Computed values

| Crystal | Case | Theory | Remark | Result |
|---|---|---|---|---|
| gaseous Pt(OH)(dmap) | name: (1-dimethylamino-2-propoxo)(hydroxo)platinum | binary-encounter-Bethe (BEB) theory on G0W0 levels//ωB97X-D3(BJ) | not checked against measurements | Maxwellian-averaged ionization rate coefficient at an electron temperature of 2 eV 1.2e-15 m³/s; Maxwellian-averaged ionization rate coefficient at an electron temperature of 3 eV 7.9e-15 m³/s; Maxwellian-averaged ionization rate coefficient at an electron temperature of 5 eV 4.4e-14 m³/s; Maxwellian-averaged ionization rate coefficient at an electron temperature of 10 eV 2.1e-13 m³/s |
| gaseous TaFCl | name: chlorofluorotantalum | binary-encounter-Bethe (BEB) theory on Hartree-Fock orbitals with an ωB97M-V threshold | not checked against measurements; a ground state's spin is unsure | Maxwellian-averaged ionization rate coefficient at an electron temperature of 2 eV 4.9e-16 m³/s |
| gaseous Cu(acac)(NCMe) | name: (acetonitrile)(acetylacetonato)copper | binary-encounter-Bethe (BEB) theory on Hartree-Fock orbitals with an ωB97M-V threshold | not checked against measurements; its ionization threshold is unsure | Maxwellian-averaged ionization rate coefficient at an electron temperature of 2 eV 8.6e-16 m³/s |
| gaseous Al(NH3) | name: amminealuminium | binary-encounter-Bethe (BEB) theory on G0W0 levels//ωB97X-D3(BJ) | not checked against measurements; a structure keeps a stray imaginary mode | Maxwellian-averaged ionization rate coefficient at an electron temperature of 2 eV 4.8e-15 m³/s; Maxwellian-averaged ionization rate coefficient at an electron temperature of 3 eV 1.5e-14 m³/s; Maxwellian-averaged ionization rate coefficient at an electron temperature of 5 eV 4.4e-14 m³/s; Maxwellian-averaged ionization rate coefficient at an electron temperature of 10 eV 1.2e-13 m³/s |
| gaseous MgCp(iPr) | name: (cyclopentadienyl)(isopropyl)magnesium | binary-encounter-Bethe (BEB) theory on Hartree-Fock orbitals with an ωB97M-V threshold | not checked against measurements | Maxwellian-averaged ionization rate coefficient at an electron temperature of 2 eV 1.1e-15 m³/s; Maxwellian-averaged ionization rate coefficient at an electron temperature of 3 eV 6.7e-15 m³/s; Maxwellian-averaged ionization rate coefficient at an electron temperature of 5 eV 3.6e-14 m³/s; Maxwellian-averaged ionization rate coefficient at an electron temperature of 10 eV 1.7e-13 m³/s |
| gaseous MnCp(CO)2(NCMe) | name: (acetonitrile)dicarbonyl(cyclopentadienyl)manganese | binary-encounter-Bethe (BEB) theory on Hartree-Fock orbitals with an ωB97M-V threshold | not checked against measurements | Maxwellian-averaged ionization rate coefficient at an electron temperature of 2 eV 1.3e-15 m³/s; Maxwellian-averaged ionization rate coefficient at an electron temperature of 3 eV 6.7e-15 m³/s; Maxwellian-averaged ionization rate coefficient at an electron temperature of 5 eV 3.4e-14 m³/s; Maxwellian-averaged ionization rate coefficient at an electron temperature of 10 eV 1.7e-13 m³/s |
| gaseous CrOF3 | name: trifluorooxochromium | binary-encounter-Bethe (BEB) theory on G0W0 levels//ωB97X-D3(BJ) | not checked against measurements | Maxwellian-averaged ionization rate coefficient at an electron temperature of 2 eV 2.3e-17 m³/s; Maxwellian-averaged ionization rate coefficient at an electron temperature of 3 eV 3.8e-16 m³/s; Maxwellian-averaged ionization rate coefficient at an electron temperature of 5 eV 4.3e-15 m³/s; Maxwellian-averaged ionization rate coefficient at an electron temperature of 10 eV 3.4e-14 m³/s |
| gaseous TiCl3(NHMe) | name: trichloro(methylamido)titanium | binary-encounter-Bethe (BEB) theory on G0W0 levels//ωB97X-D3(BJ) | not checked against measurements | Maxwellian-averaged ionization rate coefficient at an electron temperature of 2 eV 3.6e-16 m³/s; Maxwellian-averaged ionization rate coefficient at an electron temperature of 3 eV 3.5e-15 m³/s; Maxwellian-averaged ionization rate coefficient at an electron temperature of 5 eV 2.5e-14 m³/s; Maxwellian-averaged ionization rate coefficient at an electron temperature of 10 eV 1.3e-13 m³/s |
| gaseous BHI2 | name: diiodoborane | binary-encounter-Bethe (BEB) theory on G0W0 levels//ωB97X-D3(BJ) | not checked against measurements | Maxwellian-averaged ionization rate coefficient at an electron temperature of 2 eV 6.3e-16 m³/s; Maxwellian-averaged ionization rate coefficient at an electron temperature of 3 eV 4.7e-15 m³/s; Maxwellian-averaged ionization rate coefficient at an electron temperature of 5 eV 2.7e-14 m³/s; Maxwellian-averaged ionization rate coefficient at an electron temperature of 10 eV 1.2e-13 m³/s |
| gaseous PtCl(CO)2 | name: dicarbonylchloroplatinum | binary-encounter-Bethe (BEB) theory on G0W0 levels//ωB97X-D3(BJ) | not checked against measurements | Maxwellian-averaged ionization rate coefficient at an electron temperature of 2 eV 4.5e-16 m³/s; Maxwellian-averaged ionization rate coefficient at an electron temperature of 3 eV 3.4e-15 m³/s; Maxwellian-averaged ionization rate coefficient at an electron temperature of 5 eV 2.1e-14 m³/s; Maxwellian-averaged ionization rate coefficient at an electron temperature of 10 eV 1.1e-13 m³/s |
| gaseous HfCp2Br2 | name: dibromobis(cyclopentadienyl)hafnium | binary-encounter-Bethe (BEB) theory on G0W0 levels//ωB97X-D3(BJ) | not checked against measurements | Maxwellian-averaged ionization rate coefficient at an electron temperature of 2 eV 1.6e-15 m³/s; Maxwellian-averaged ionization rate coefficient at an electron temperature of 3 eV 1.1e-14 m³/s; Maxwellian-averaged ionization rate coefficient at an electron temperature of 5 eV 6.4e-14 m³/s; Maxwellian-averaged ionization rate coefficient at an electron temperature of 10 eV 2.9e-13 m³/s |
| gaseous FeCpH(CO)2 | name: dicarbonyl(cyclopentadienyl)hydridoiron | binary-encounter-Bethe (BEB) theory on Hartree-Fock orbitals with an ωB97M-V threshold | not checked against measurements | Maxwellian-averaged ionization rate coefficient at an electron temperature of 2 eV 5.2e-16 m³/s; Maxwellian-averaged ionization rate coefficient at an electron temperature of 3 eV 3.6e-15 m³/s; Maxwellian-averaged ionization rate coefficient at an electron temperature of 5 eV 2.2e-14 m³/s; Maxwellian-averaged ionization rate coefficient at an electron temperature of 10 eV 1.1e-13 m³/s |
| gaseous Cu(nacnac)(CNMe) | name: (N,N'-dimethyl-2,4-pentanediiminato)(methyl isocyanide)copper | binary-encounter-Bethe (BEB) theory on G0W0 levels//ωB97X-D3(BJ) | not checked against measurements | Maxwellian-averaged ionization rate coefficient at an electron temperature of 2 eV 2.3e-15 m³/s; Maxwellian-averaged ionization rate coefficient at an electron temperature of 3 eV 1.2e-14 m³/s; Maxwellian-averaged ionization rate coefficient at an electron temperature of 5 eV 5.7e-14 m³/s; Maxwellian-averaged ionization rate coefficient at an electron temperature of 10 eV 2.6e-13 m³/s |
| gaseous TiF(OH)2 | name: fluorodihydroxotitanium | binary-encounter-Bethe (BEB) theory on G0W0 levels//ωB97X-D3(BJ) | not checked against measurements | Maxwellian-averaged ionization rate coefficient at an electron temperature of 2 eV 1.7e-16 m³/s; Maxwellian-averaged ionization rate coefficient at an electron temperature of 3 eV 1.4e-15 m³/s; Maxwellian-averaged ionization rate coefficient at an electron temperature of 5 eV 9.6e-15 m³/s; Maxwellian-averaged ionization rate coefficient at an electron temperature of 10 eV 5.3e-14 m³/s |
| gaseous PbOF | name: fluorooxolead | binary-encounter-Bethe (BEB) theory on G0W0 levels//ωB97X-D3(BJ) | not checked against measurements; too low, as an outer core shell is left out | Maxwellian-averaged ionization rate coefficient at an electron temperature of 2 eV 1.1e-16 m³/s; Maxwellian-averaged ionization rate coefficient at an electron temperature of 3 eV 1.1e-15 m³/s; Maxwellian-averaged ionization rate coefficient at an electron temperature of 5 eV 7.7e-15 m³/s; Maxwellian-averaged ionization rate coefficient at an electron temperature of 10 eV 4.2e-14 m³/s |
| gaseous AlMe(NH3) | name: ammine(methyl)aluminium | binary-encounter-Bethe (BEB) theory on G0W0 levels//ωB97X-D3(BJ) | not checked against measurements | Maxwellian-averaged ionization rate coefficient at an electron temperature of 2 eV 2e-15 m³/s; Maxwellian-averaged ionization rate coefficient at an electron temperature of 3 eV 8.5e-15 m³/s; Maxwellian-averaged ionization rate coefficient at an electron temperature of 5 eV 3.2e-14 m³/s; Maxwellian-averaged ionization rate coefficient at an electron temperature of 10 eV 1.1e-13 m³/s |
| gaseous Co(OMe)2 | name: dimethoxocobalt | binary-encounter-Bethe (BEB) theory on Hartree-Fock orbitals with an ωB97M-V threshold | not checked against measurements | Maxwellian-averaged ionization rate coefficient at an electron temperature of 2 eV 1.8e-16 m³/s |
| gaseous YPhCl2 | name: dichloro(phenyl)yttrium | binary-encounter-Bethe (BEB) theory on G0W0 levels//ωB97X-D3(BJ) | not checked against measurements | Maxwellian-averaged ionization rate coefficient at an electron temperature of 2 eV 7.9e-16 m³/s; Maxwellian-averaged ionization rate coefficient at an electron temperature of 3 eV 6.3e-15 m³/s; Maxwellian-averaged ionization rate coefficient at an electron temperature of 5 eV 3.9e-14 m³/s; Maxwellian-averaged ionization rate coefficient at an electron temperature of 10 eV 1.9e-13 m³/s |
| gaseous RuOCl4 | name: tetrachlorooxoruthenium | binary-encounter-Bethe (BEB) theory on G0W0 levels//ωB97X-D3(BJ) | not checked against measurements | Maxwellian-averaged ionization rate coefficient at an electron temperature of 2 eV 3.5e-16 m³/s; Maxwellian-averaged ionization rate coefficient at an electron temperature of 3 eV 3.4e-15 m³/s; Maxwellian-averaged ionization rate coefficient at an electron temperature of 5 eV 2.5e-14 m³/s; Maxwellian-averaged ionization rate coefficient at an electron temperature of 10 eV 1.4e-13 m³/s |
| gaseous SeMe(NEt2) | name: (diethylamido)(methyl)selenium | binary-encounter-Bethe (BEB) theory on Hartree-Fock orbitals with an ωB97M-V threshold | not checked against measurements | Maxwellian-averaged ionization rate coefficient at an electron temperature of 2 eV 7.6e-16 m³/s; Maxwellian-averaged ionization rate coefficient at an electron temperature of 3 eV 5e-15 m³/s; Maxwellian-averaged ionization rate coefficient at an electron temperature of 5 eV 2.9e-14 m³/s; Maxwellian-averaged ionization rate coefficient at an electron temperature of 10 eV 1.4e-13 m³/s |
| gaseous Mn(CO)3 | name: tricarbonylmanganese | binary-encounter-Bethe (BEB) theory on Hartree-Fock orbitals with an ωB97M-V threshold | not checked against measurements | Maxwellian-averaged ionization rate coefficient at an electron temperature of 2 eV 7.9e-16 m³/s |
| gaseous CoF2(OH) | name: difluoro(hydroxo)cobalt | binary-encounter-Bethe (BEB) theory on Hartree-Fock orbitals with an ωB97M-V threshold | not checked against measurements | Maxwellian-averaged ionization rate coefficient at an electron temperature of 2 eV 1.7e-17 m³/s; Maxwellian-averaged ionization rate coefficient at an electron temperature of 3 eV 2.7e-16 m³/s |
| gaseous HCOOMe | name: methyl formate | binary-encounter-Bethe (BEB) theory on G0W0 levels//ωB97X-D3(BJ) | not checked against measurements | Maxwellian-averaged ionization rate coefficient at an electron temperature of 2 eV 7.6e-17 m³/s; Maxwellian-averaged ionization rate coefficient at an electron temperature of 3 eV 8.3e-16 m³/s; Maxwellian-averaged ionization rate coefficient at an electron temperature of 5 eV 6.9e-15 m³/s; Maxwellian-averaged ionization rate coefficient at an electron temperature of 10 eV 4.4e-14 m³/s |
| gaseous MoF4 | name: molybdenum tetrafluoride | binary-encounter-Bethe (BEB) theory on G0W0 levels//ωB97X-D3(BJ) | not checked against measurements | Maxwellian-averaged ionization rate coefficient at an electron temperature of 2 eV 7.4e-17 m³/s; Maxwellian-averaged ionization rate coefficient at an electron temperature of 3 eV 7.4e-16 m³/s; Maxwellian-averaged ionization rate coefficient at an electron temperature of 5 eV 6.3e-15 m³/s; Maxwellian-averaged ionization rate coefficient at an electron temperature of 10 eV 4.3e-14 m³/s |
| gaseous NCl2 | name: nitrogen dichloride | binary-encounter-Bethe (BEB) theory on G0W0 levels//ωB97X-D3(BJ) | not checked against measurements | Maxwellian-averaged ionization rate coefficient at an electron temperature of 2 eV 1.3e-16 m³/s; Maxwellian-averaged ionization rate coefficient at an electron temperature of 3 eV 1.3e-15 m³/s; Maxwellian-averaged ionization rate coefficient at an electron temperature of 5 eV 9.8e-15 m³/s; Maxwellian-averaged ionization rate coefficient at an electron temperature of 10 eV 5.5e-14 m³/s |
| gaseous LaMe | name: methyllanthanum | binary-encounter-Bethe (BEB) theory on G0W0 levels//ωB97X-D3(BJ) | not checked against measurements | Maxwellian-averaged ionization rate coefficient at an electron temperature of 2 eV 6e-15 m³/s; Maxwellian-averaged ionization rate coefficient at an electron temperature of 3 eV 2e-14 m³/s; Maxwellian-averaged ionization rate coefficient at an electron temperature of 5 eV 5.9e-14 m³/s; Maxwellian-averaged ionization rate coefficient at an electron temperature of 10 eV 1.6e-13 m³/s |
| gaseous B(allyl)Cl2 | name: (allyl)dichloroborane | binary-encounter-Bethe (BEB) theory on G0W0 levels//ωB97X-D3(BJ) | not checked against measurements | Maxwellian-averaged ionization rate coefficient at an electron temperature of 2 eV 2.9e-16 m³/s; Maxwellian-averaged ionization rate coefficient at an electron temperature of 3 eV 2.8e-15 m³/s; Maxwellian-averaged ionization rate coefficient at an electron temperature of 5 eV 2e-14 m³/s; Maxwellian-averaged ionization rate coefficient at an electron temperature of 10 eV 1.1e-13 m³/s |
| gaseous IrCp(CO)(SMe2) | name: carbonyl(cyclopentadienyl)(dimethyl sulfide)iridium | binary-encounter-Bethe (BEB) theory on G0W0 levels//ωB97X-D3(BJ) | not checked against measurements | Maxwellian-averaged ionization rate coefficient at an electron temperature of 2 eV 2.6e-15 m³/s; Maxwellian-averaged ionization rate coefficient at an electron temperature of 3 eV 1.4e-14 m³/s; Maxwellian-averaged ionization rate coefficient at an electron temperature of 5 eV 6.4e-14 m³/s; Maxwellian-averaged ionization rate coefficient at an electron temperature of 10 eV 2.7e-13 m³/s |
| gaseous Y(iPr-fmd)3 | name: tris(N,N'-diisopropylformamidinato)yttrium | binary-encounter-Bethe (BEB) theory on Hartree-Fock orbitals with an ωB97M-V threshold | not checked against measurements | Maxwellian-averaged ionization rate coefficient at an electron temperature of 2 eV 2.1e-15 m³/s; Maxwellian-averaged ionization rate coefficient at an electron temperature of 3 eV 1.4e-14 m³/s; Maxwellian-averaged ionization rate coefficient at an electron temperature of 5 eV 8.6e-14 m³/s; Maxwellian-averaged ionization rate coefficient at an electron temperature of 10 eV 4.6e-13 m³/s |
| gaseous PH2(NCO) | name: (isocyanato)phosphine | binary-encounter-Bethe (BEB) theory on G0W0 levels//ωB97X-D3(BJ) | not checked against measurements | Maxwellian-averaged ionization rate coefficient at an electron temperature of 2 eV 1.8e-16 m³/s; Maxwellian-averaged ionization rate coefficient at an electron temperature of 3 eV 1.5e-15 m³/s; Maxwellian-averaged ionization rate coefficient at an electron temperature of 5 eV 1e-14 m³/s; Maxwellian-averaged ionization rate coefficient at an electron temperature of 10 eV 5.6e-14 m³/s |
| gaseous Al(MeCp) | name: (methylcyclopentadienyl)aluminium | binary-encounter-Bethe (BEB) theory on G0W0 levels//ωB97X-D3(BJ) | not checked against measurements | Maxwellian-averaged ionization rate coefficient at an electron temperature of 2 eV 1.3e-15 m³/s; Maxwellian-averaged ionization rate coefficient at an electron temperature of 3 eV 7.5e-15 m³/s; Maxwellian-averaged ionization rate coefficient at an electron temperature of 5 eV 3.7e-14 m³/s; Maxwellian-averaged ionization rate coefficient at an electron temperature of 10 eV 1.5e-13 m³/s |
| gaseous TiCl4(thf) | name: tetrachloro(tetrahydrofuran)titanium | binary-encounter-Bethe (BEB) theory on G0W0 levels//ωB97X-D3(BJ) | not checked against measurements | Maxwellian-averaged ionization rate coefficient at an electron temperature of 2 eV 5.4e-16 m³/s; Maxwellian-averaged ionization rate coefficient at an electron temperature of 3 eV 5.2e-15 m³/s; Maxwellian-averaged ionization rate coefficient at an electron temperature of 5 eV 3.7e-14 m³/s; Maxwellian-averaged ionization rate coefficient at an electron temperature of 10 eV 2e-13 m³/s |